Computed values

At the r2SCAN+rVV10 level, CsCuAu2S2 in C2/m (anion: S) shows an energy change on hydrolysis to give H2S of 0.20 eV per H₂O.